{"formula": "t-zirconia", "case": "point defect Mg_Zr", "xc": "HSE", "highest stable charge state [e]": 2, "lowest stable defect charge state [e]": -2}
{"formula": "reaction Mo((CH3)3CN)2Cl2* + BH2* → Mo((CH3)3CN)2Cl* + BH2Cl* on Mo(110)", "xc": "harmonic transition-state theory on r²SCAN+rVV10//rev-vdW-DF2", "remark": "the same calculation in rev-vdW-DF2 missed its lab check on barriers", "log10(kf/s⁻¹) at 200 °C, per site at unit coverages": 1.3, "log10(kf/s⁻¹) at 300 °C, per site at unit coverages": 3.2, "log10(kf/s⁻¹) at 400 °C, per site at unit coverages": 4.5, "log10 of the reverse rate constant in s⁻¹ at 300 °C, per site at unit coverages": 11.3}
{"formula": "S + Ti system (two neutral atoms in free space)", "case": "spin treatment: unrestricted, state: lowest found", "xc": "scalar-relativistic r²SCAN", "⟨S²⟩ at 1.6 Å": 2.01, "⟨S²⟩ at 1.8 Å": 2.02}
{"formula": "clean NiSi(010) (Pnma setting, b the shortest axis)", "case": "N atom (bonded to H, C and N, and to Ni of the surface) of intact adsorbed benzotriazole, 0.89 nm⁻² coverage", "xc": "PBEsol ΔSCF on r²SCAN+rVV10 geometries", "remark": "not checked against measurements; the thin slab distorts; the surface is metastable, as it has a lower form", "core-level N 1s binding-energy shift (relative to N bonded to H, C and N in gaseous benzotriazole, after adding the adsorbate-free surface's work function) [eV]": -1.72}
{"formula": "B-Ta2O5", "sg": "C2/c", "case": "interstitial W, in the growth that favours it most, with chemical potentials relative to the elements of 0 eV for W", "xc": "r²SCAN with HSE06 band edges", "remark": "a lower state may be missing; an unsure finite-size correction; not checked against measurements", "E_f(q = +6, EF = E_VBM) [eV]": -16.16, "E_f(q = +5, EF = E_VBM) [eV]": -13.57, "E_f(q = +4, EF = E_VBM) [eV]": -10.71, "formation energy (EF = Eg/2) [eV]": -1.94}
{"formula": "thermal ALD, film: WSi2, starting surface: tetragonal WSi2(112), Si-terminated, pulse sequence: WF6, SiH4", "case": "doses: 10 Pa for 2 s then 100 Pa for 10 s, with 5 s purges", "xc": "a mean-field microkinetic model on r²SCAN+rVV10//rev-vdW-DF2 (worse than guessing on published processes)", "remark": "this model missed its lab check; some by-products' volatility is assumed; saturation is unsure, as dense layers rebuild the surface; a dose's limit may be the assumed depth at some temperatures", "low-temperature edge of the ALD window for temperatures scanned from 50 to 400 °C [°C]": 350, "ALD process window, max. temperature (50–400 °C scanned) [°C]": 400}
{"formula": "Zr(C12H22N2Si2)2(cr)", "case": "molecular solid, C2/c, 2 f.u. per primitive cell", "xc": "rev-vdW-DF2", "remark": "this method missed its lab check on differences between like compounds; this functional's sublimation energies depend on the pseudopotentials", "sublimation energy excluding zero-point and thermal contributions [kJ mol⁻¹]": 168.3, "ΔH_sub(298 K) estimated as ΔE_static − 2RT [kJ mol⁻¹]": 163.4, "cohesive energy of the crystal relative to unrelaxed molecules [kJ mol⁻¹]": 176.4, "ΔE_intra (crystal conformation → relaxed gas-phase conformation) [kJ mol⁻¹]": -8.1}
{"formula": "the aqueous oxidation of the Si-H bond of SiH3-H by peracetic acid", "case": "3 further explicit waters, etchant at 1 mol/L, one-step oxidation", "xc": "LC-ωPBE-D3(BJ)/SMD//B3LYP-D4", "remark": "this method missed its lab check", "Gibbs free energy barrier at 25 °C (largest rise from the reactants or any preceding minimum) [kJ mol⁻¹]": 151.7, "log10 of the per-bond transition state theory rate in s⁻¹ at 25 °C in 1 M etchant": -13.8}